First-principles data

compound & space group & system & method & remark & result & experimental value \\
\hline
Pd$_{2}$Cu$_{11}$Zn$_{7}$ & Pmmm & - & r²SCAN & - & density 9.08 g/cm³; energy above competing phases 29 meV/atom; cohesive energy 3.22 eV/atom; states at Fermi level 0.32 per eV per atom & - \\
Sb$_{2}$Te$_{2}$S & R$\bar{3}$m & - & r2SCAN+D4 & - & volume 30.2 Å³/atom & - \\
Tl$_{2}$MgSnTe$_{4}$ & I$\bar{4}$2m & - & r2SCAN+rVV10 & - & volume 32.6 Å³/atom & - \\
GeS2 & P42/nmc & - & r2SCAN+rVV10 & - & density 3.42 g/cm³; energy above competing phases 26 meV/atom; cohesive energy 3.78 eV/atom & GeS2 (orthorhombic, Fdd2): density = 2.94 g/cm³ (287 K); GeS2 (phase not stated): cohesive energy = 3.63 eV per atom (heats of formation) \\
Al2SnS4 & C2/c & - & HSE & - & energy of formation -0.98 eV/atom & - \\
B-Nb$_{2}$O$_{5}$ & C2/c & - & HSE & - & calculated least direct gap 4.27 eV; calculated band gap with spin-orbit coupling 4.11 eV; density 5.24 g/cm³; energy above competing phases 20 meV/atom & density = 5.29 g/cm³ (B, X-ray); Nb2O5 (orthorhombic, Pbam): band gap = 3.5 eV; Nb2O5 (phase not stated): band gap = 3.4 eV (n-type) \\
NiCoO$_{2}$ & P4/mmm & temperature: 300, grain: 20 & r2SCAN+U & without scattering by spins & lattice thermal conductivity in its best direction at 300 K by the Boltzmann equation in r2SCAN+U 30.71 W/(m K); mean lattice thermal conductivity with one isotope of each element at 300 K by the Boltzmann equation in r2SCAN+U 28.29 W/(m K); lattice thermal conductivity along a at 300 K by the Boltzmann equation in r2SCAN+U 29.79 W/(m K); lattice thermal conductivity along b at 300 K by the Boltzmann equation in r2SCAN+U 25.94 W/(m K); lattice thermal conductivity along c at 300 K by the Boltzmann equation in r2SCAN+U 27.82 W/(m K) & - \\
Cd2InAsS2 & Cmc21 & - & HSE & - & calculated least direct gap 0.96 eV; density 4.99 g/cm³ & - \\
TaV4C5 & I4/m & (001) surface & r²SCAN & - & surface energy 1.42 J/m2 & - \\
KLuMg6Se4S4 & P-3m1 & - & r²SCAN & - & energy of formation -1.68 eV/atom & - \\
LaAlN$_{2}$ & Pna2$_{1}$ & - & at 0 K, r2SCAN & - & largest clamped Pockels coefficient r 9.09 pm/V; largest clamped n³r over the permittivity along the field 6.19 pm/V; clamped n³r in the best direction 134.2 pm/V & - \\
Rh$_{3}$IrP$_{4}$Te$_{4}$ & R3 & - & r²SCAN & - & calculated band gap 0.86 eV & - \\
ordered Na$_{1.5}$Li$_{0.5}$BeF$_{4}$ & P2$_{1}$/c & - & r²SCAN & - & density 2.69 g/cm³; energy above competing phases -1 meV/atom; cohesive energy 4.66 eV/atom & - \\
GaMoO$_{3}$ & P6$_{3}$/mmc & temperature: 300, grain: 20 & Boltzmann equation in r2SCAN+U & without scattering by spins & mean lattice thermal conductivity at 300 K by the Boltzmann equation in r2SCAN+U 50.86 W/(m K); lattice thermal conductivity in its worst direction at 300 K by the Boltzmann equation in r2SCAN+U 44.22 W/(m K); ratio of the best direction's lattice thermal conductivity to the worst's at 300 K by the Boltzmann equation in r2SCAN+U 1.23; mean lattice thermal conductivity in r2SCAN+U at 300 K in grains of 20 nm 10.1 W/(m K) & - \\
Cu$_{3}$ScGa$_{2}$O$_{6}$ & C2/m & - & r2SCAN+U & - & energy of formation -1.93 eV/atom & - \\
FePd & P4/nmm & (101) surface & r²SCAN & - & surface energy 1.88 J/m2 & - \\
Y$_{5}$Ga$_{2}$Pb$_{13}$ & P2/m & - & r²SCAN & - & bulk modulus 55 GPa & - \\
MgZrSb & P4/nmm & pair: Mg Zr & PET-MAD scaled to r2SCAN, in a cluster expansion on structures that the potential relaxed and DFT didn't & - & share of antisites at 1000 K by a learned potential's cluster expansion, scaled to DFT 0.0 %; ordering energy by a learned potential's cluster expansion, scaled to DFT 160 meV per atom & - \\
ZrTa$_{4}$N$_{6}$ & P6$_{3}$22 & - & r²SCAN & - & volume 11.3 Å³/atom & - \\
Mg$_{4}$VO$_{5}$ & R$\bar{3}$m & temperature: 300 & Boltzmann equation in r2SCAN+U & without scattering by spins & mean lattice thermal conductivity in r2SCAN+U at 300 K 26.3 W/(m K); lattice thermal conductivity in its worst direction at 300 K by the Boltzmann equation in r2SCAN+U 17.84 W/(m K); ratio of the best direction's lattice thermal conductivity to the worst's at 300 K by the Boltzmann equation in r2SCAN+U 1.71 & - \\
PdMoO$_{4}$ & Cmmm & - & r2SCAN+U & - & density 6.64 g/cm³; energy above competing phases 133 meV/atom; states at Fermi level 0.14 per eV per atom & - \\
Hf2GaC & P63/mmc & spin-orbit: if heavy & the Boltzmann equation for a metal (r2SCAN, scaled by Ziman's formula, with PBEsol's spin-orbit correction) & - & phonon-limited resistivity at 77 K by Ziman's formula in r2SCAN, with any correction for spin-orbit coupling 3.41 μΩ cm & - \\
KSr$_{2}$P & R$\bar{3}$m & - & r²SCAN & - & density 2.03 g/cm³; energy above competing phases 50 meV/atom; cohesive energy 2.70 eV/atom; states at Fermi level 0.53 per eV per atom & - \\
Ir2GaAl & Fm-3m & - & r²SCAN & - & bulk modulus 251 GPa & - \\
chalcopyrite ZnSiSb$_{2}$ & - & temperature: 300 & Boltzmann equation in r2SCAN & - & mean lattice thermal conductivity in r2SCAN at 300 K 20.6 W/(m K); lattice thermal conductivity in its worst direction at 300 K by the Boltzmann equation in r2SCAN 19.82 W/(m K); ratio of the best direction's lattice thermal conductivity to the worst's at 300 K by the Boltzmann equation in r2SCAN 1.06; mean width of the phonons, as a share of their frequency, at 300 K by the Boltzmann equation in r2SCAN 0.53 %; share of the lattice thermal conductivity that is tunnelling between modes at 300 K by the Boltzmann equation in r2SCAN 0.64 % & - \\
KNbMo$_{2}$Si$_{6}$N$_{12}$ & P$\bar{6}$2m & - & r²SCAN & - & net moment 0.00 μB/atom & - \\
CuZn2 & P-3m1 & - & r2SCAN+rVV10 & - & net moment 0.00 μB/atom & - \\
LuCoGe & P$\bar{6}$2m & - & r²SCAN & - & bulk modulus 107 GPa & - \\
CuBO2 & I-42d & temperature: 300 & Boltzmann equation in the hybrid HSE06 & - & mean lattice thermal conductivity at 300 K by the Boltzmann equation in HSE06 8.22 W/(m K); lattice thermal conductivity in HSE06 at 300 K in the worst direction 8.10 W/(m K); ratio of the best direction's lattice thermal conductivity to the worst's at 300 K by the Boltzmann equation in HSE06 1.03; mean width of the phonons, as a share of their frequency, at 300 K by the Boltzmann equation in HSE06 2.96 %; share of the lattice thermal conductivity that is tunnelling between modes at 300 K by the Boltzmann equation in HSE06 6.42 % & - \\
(11$\bar{2}$2) AlB2-type TaB$_{2}$ surface & - & - & r²SCAN & - & surface energy 1.71 J/m2 & - \\
Ta4Ga2C & Fd-3m & - & r²SCAN & - & density 13.92 g/cm³; energy above competing phases 52 meV/atom; cohesive energy 6.90 eV/atom; states at Fermi level 0.27 per eV per atom & - \\
Al6Sb4Te3 & Imm2 & (100) surface & r2SCAN+rVV10 & - & ionization energy 4.57 eV & - \\